crystal; symmetry; method; result; measured
CaGeZn; P6₃/mmc; DFT-r2SCAN; "density 4.56 g/cm³; cohesive energy 3.10 eV/atom; states at Fermi level 0.10 per eV per atom"; -
AuLaO₂; R3̄m; DFT-r2SCAN; "density 7.88 g/cm³; energy above competing phases 60 meV/atom"; -
Al₂O₅Si; C2/c; DFT-PBE; "density 3.87 g/cm³; energy above competing phases 101 meV/atom; cohesive energy 6.19 eV/atom"; Al2O5Si (andalusite, Pnnm): density 3.16 g/cm³ (printed as specific gravity)
GdSiCl; P-3m1; r2SCAN+rVV10; "density 5.29 g/cm³; energy above competing phases 30 meV/atom; cohesive energy 5.05 eV/atom; states at Fermi level 0.21 per eV per atom"; -
H₅LiMg₂; Cmcm; DFT-r2SCAN; "density 1.16 g/cm³; energy above competing phases 30 meV/atom; cohesive energy 2.37 eV/atom"; -
AsCrSe₃V₃; P3m1; DFT-r2SCAN; "density 5.95 g/cm³; cohesive energy 4.35 eV/atom"; -
geikielite (MgTiO3); R-3; DFT-r2SCAN; "density 3.90 g/cm³; energy above competing phases -20 meV/atom; cohesive energy 6.22 eV/atom"; density 4.05 g/cm³ (geikielite, natural mineral, specific gravity)
Be₃Fe₂Ga; R3̄m; DFT-r2SCAN; "density 5.76 g/cm³; energy above competing phases 77 meV/atom; cohesive energy 4.05 eV/atom; states at Fermi level 0.18 per eV per atom"; -